DFT results

Ge dangling bond (backed by two Ge and one Si) with N in place of the Ge near the interface of SiO2 on relaxed Si0.25Ge0.75(001), 0.5 Å into the Si0.25Ge0.75 from interface 2
functional: TASK
remark: one site in one model; shallow levels aren't counted
equilibrium charge state with E_F = E_VBM of Si0.25Ge0.75: 0.00 e
favored charge state under n-type-limit conditions, E_F = E_C of Si0.25Ge0.75: -2 e